Calculated properties

1. C (space group Fd-3m), N on C's site next to Sn on C's site, charge 0, spin 1/2, about Cs symmetry, nucleus: C with 4 C at 1.54 to 1.55 Å, 2.52 Å from the atom with the most spin, mean of 2 alike: r²SCAN on HSE06 geometries (remark: in a test radical the isotropic part was over 25% off the all-electron value) A_iso(¹³C) 13.5 MHz, dipolar part of the ¹³C hyperfine interaction, (A∥ − A_iso)/2 1.28 MHz
2. Ge (space group Fd-3m), Ti on Ge's site at the 90° Shockley partial, Burgers vector 1/6⟨112⟩, line along ⟨110⟩, glide plane (111), core structure: glide set, with the double-period reconstruction, one defect per 16.1 Å of line: r²SCAN shortest bond length of Ti at the dislocation core in the -1 charge state 2.43 angstrom, Löwdin charge on Ti at the dislocation core in charge state -1 0.81 e, m_Hirshfeld(Ti) at the dislocation core, q = -1 0.69 μ_B, distance of the lowest-energy site from the dislocation core centre, charge state -1 0.2 angstrom, Voronoi excess volume, before segregation, of its most favourable core site at charge -1 2.6 %
3. monoclinic HfO2 (space group P21/c, #14), v_O-Y_Hf complex, oxygen site having 3 hafnium neighbours, mean distance 2.08 Å, excess of spin-up over spin-down worth 1 μB at charge 0 and 0 μB at charge -1: HSE06 (remark: such energies were too low in their lab check) vertical transition energy for radiative electron capture, initial charge state 0 0.27 eV, vertical photoionisation energy for electron release from charge state -1 2.13 eV
4. exit-channel complex of the protolysis AlCl2F(g) + HF(g) → AlClF2(g) + HCl(g), spin multiplicity 1: ωB97X-D3(BJ) entropy relative to the separated reactants at 298 K and 1 bar -112.2 J/(mol K), Hirshfeld group charge Q of the atoms originating from the first reactant 0.13 e
5. BN (space group F-43m, #216), B_i defect, charge -1, Cs but nearly C2v symmetry, local vibrational mode: the 2nd highest of 3, mostly of atoms other than the defect's B: PBEsol at r²SCAN's lattice wave number within the harmonic approximation 1508 1/cm
6. ZnGaInO4 (space group P2/m, #10), W_In-Mg_Zn complex, Ga and Zn ordered in rows, charge +1, spin 1, on the In site with 6 O at a mean 2.19 Å, about C1 symmetry, nucleus: Ga with 5 O at 1.86 to 2.16 Å, 3.6 Å from the atom with the most spin: DD-PBE0 on HSE06 geometries (remark: sensitive to the k-mesh) C_Q(⁶⁹Ga) 16.9 MHz, net spin within the atom's Voronoi cell 0.002 electrons
7. (0001) surface of β-Si3N4 bearing 6.0 NH2 and 6.0 NH per square nanometer, band of the symmetric N-H stretch of weakly hydrogen-bonded NH2 bonded to Hf and Si (the lower in wavenumber of 2 such; one mode per cell) at the reacting site before the step N-HfCl(NH2)2* + NH3 → N-Hf(NH2)3* + HCl (earlier: HfCl4 binds at N-H and loses Cl as HCl, then NH3 replaces the grafted group's Cl with NH2, releasing HCl (twice)), in-plane cell area of 1.5 nm²: rev-vdW-DF2 (remark: such values missed their lab check in r2SCAN+rVV10) wave number (harmonic) 3274 1/cm
8. product complex of the gas-phase protolysis MnCp2 + HBr → MnCpBr + CpH, sextet: ωB97M-V//ωB97X-D3(BJ) (remark: not checked against measurements; a ground state's spin is unsure) ΔH(298 K) relative to separated reactants -98.6 kJ mol⁻¹
9. the aqueous equilibrium [Hf(OH)4(H2O)2] + C4H7NO4 ⇌ [Hf(C4H5NO4)(OH)2(H2O)3] + H2O, ligand, in any protonation state: iminodiacetate: ωB97M-V/C-PCM//B3LYP-D4 with no outer waters (remark: not checked against measurements, and ωB97M-V/SMD's mean absolute error on binding constants is 9.3 log units) log K at 25 °C 13.7
10. NiPr2⁺ (rearranged structure) + ZrCl3⁻ ion-pair channel of electron collisions with ZrCl3(NiPr2) in the gas phase: PBE0-D3(BJ)//ωB97X-D3(BJ) (remark: not checked against measurements; a ground state's spin is unsure) minimum energy thermochemically required for the reaction at 0 K 7.23 eV
11. Al2O3 (space group R-3c, #167), (01-12) cleavage through a layer of substitutional Ca on Al sites, corundum-type structure, 2.05 Ca per nm² or 1 per 2 primitive cells of the plane, neutral cell, cut between atomic planes 1.35 Å apart, with O outermost on both sides: r²SCAN (remark: not checked against measurements) change in rigid work of separation per Ca atom relative to the pure crystal -1.23 eV, maximum traction under rigid separation 39.5 GPa, change in peak cohesive stress (σ_max − σ_max,pure)/σ_max,pure -8.4 %
12. amorphous In-Ga-Zn-O (In:Ga:Zn = 2:3:1), O atom (bonded to 1 In and 3 Ga at 1.90 to 2.56 Å), non-defective cell, melt-quench realization 5: r²SCAN (remark: such values missed their lab check; a learned potential made the glass; the sign means little, as η is near 1) ¹⁷O quadrupolar coupling constant C_Q 1.99 MHz, η (EFG) 0.90
13. otherwise H-covered Si(001)-2×1, reaction SnH3* + H* → SnH2* + H2(g) (elimination from an adsorbed fragment; the group's H leaves with the other site's H) at the two atoms of one dimer (Si-SnH3 and Si-H), 2.36 nm² cell: rev-vdW-DF2//r²SCAN+rVV10 (remark: not checked against measurements; its electronic state is in doubt) activation energy 1.89 eV, overall barrier E_b (biggest climb from any state to a downstream state, up to and including desorption) 1.96 eV
14. the reaction cyclo[CCCHCHCH]* → CHCHCCCH* on Co/Si-terminated CoSi(100) precovered with 16.2 Si per nm², 1.17 nm² cell: r²SCAN+rVV10//rev-vdW-DF2 (remark: the same calculation in rev-vdW-DF2 missed its lab check on clean surfaces' barriers; the surface itself rearranges; the layer rearranges into a lower form than its reference; an adsorbed state may be short-lived; the barrier may be far too high, as the path may not begin at the reactant's lowest pose; the layer is metastable; the slab's lower magnetic state isn't used) reverse activation barrier from the adsorbed product 1.30 eV
15. O vacancy decorated with 2 H atoms in the interfacial region of orthorhombic Hf0.5Zr0.5O2(100) on amorphous SiO2, 5.9 Å deep in the o-phase Hf0.5Zr0.5O2, relative to interface 1: HSE06 (remark: one site in one model; this method missed its lab check) Fermi-contact term A_iso for Zr-91, atom of highest spin density, q = -3 35.6 MHz
16. GaN(10-10), starting from the clean surface, with 3.0 N per nm² each exchanged for 3 Br, surface area of 0.99 nm² per cell: r²SCAN+rVV10 (remark: a rebuilt layer, which a real surface needn't reach) average Bader charge on added Br atoms coordinated to 2 Ga -0.51 e, d(Br-Ga), mean for added Br bonded to 2 Ga 2.476 angstrom
17. C on Si's site near the interface of SiO2 on 4H-SiC(11-20), 2.3 Å into the 4H-SiC from interface 1, at a site bonded to 4 C: TASK (remark: one site in one model; one charge is only metastable; the same calculation in HSE06 missed its lab check) ε(+1/0) − E_VBM, 4H-SiC -0.59 eV
18. a bilayer of HfSSe (S-Hf-Se from the bottom) in AbC BcA stacking, sites lettered from the bottom, anions in capitals: LDA (remark: not checked against measurements) energy of the valence band top measured from the vacuum level above -5.813 eV, E_CBM − E_vac (top side) -5.497 eV
19. polar orthorhombic (Pca21) ZrO2 with Be on 3.12% of the cation sites and compensating vacancies on 1.56% of the O sites, clamped to the polar phase's (001) plane at -2% biaxial strain, in its own lowest orientation, one quasi-random Zr31BeO63 cell: r²SCAN+rVV10 average Bader charge per Be atom 1.75 e, average Bader charge per Zr atom 2.69 e, average Bader charge per O atom -1.35 e
20. N2H4 adsorbed on NH-precovered Ru(10-15) with 8.9 NH per nm², in-plane cell area 1.35 nm²: optB88-vdW//rev-vdW-DF2 (remark: the same calculation in rev-vdW-DF2 missed its lab check on clean surfaces) energy of adsorption (negative = exothermic) -1.04 eV, adsorption energy relative to that on the clean surface (positive = destabilized) 0.96 eV
21. ZrB2 (space group P6/mmm, #191), interstitial Ta diffusion: r²SCAN QTAIM (Bader) net atomic charge of Ta at the saddle point 0.39 e, local magnetic moment on Ta in the transition state 0 μ_B, V_rel (saddle point) 31.4 Å3, minimum Ta-B distance at the transition state 2.10 angstrom, minimum Ta-Zr distance at the transition state 2.60 angstrom
22. gas-phase dissociation S(NEt2)2⁻ (in loosely held pieces) → S(NEt2) + NEt2⁻: ωB97M-V//ωB97X-D3(BJ) (remark: not checked against measurements; the ion is at best metastable) ΔE_diss(0 K) 0.98 eV
23. Ga_Si near the SiO2/Al0.25Ga0.75N heterointerface on the polar faces, 2.0 Å from the N-face Al0.25Ga0.75N (000-1) interface (interface 2) into the amorphous SiO2, bonded to 1 N + 3 O: HSE06 (remark: one site in one model) total spin magnetisation in charge state -1 0.00 μ_B, shortest bond length of the Ga atom, to O, charge state -1 1.793 angstrom, IAO charge on the gallium atom (q = -1) 1.10 e
24. amorphous In-Ga-Zn-O (In:Ga:Zn = 1:1:2), Zn atom (bonded to 4 O; 3.67 Å from the defect) at an O vacancy (charge +2; the missing O was bonded to 1 Ga and 3 Zn; nearest metals Zn at 1.7 Å, Zn at 2.4 Å, Ga at 2.4 Å, Zn at 3.0 Å and Ga at 3.3 Å): r²SCAN (remark: not checked against measurements; a learned potential made the glass; includes a lasting rearrangement of the glass; without the cell's charged background, about 0.2 eV higher per unit of positive charge; with the core hole its sign may differ) initial-state Zn 1s core-level binding energy shift relative to the Zn average in the defect-free film -0.27 eV, ΔE_B(Zn 1s, initial state) with respect to the same site in the defect-free cell 0.07 eV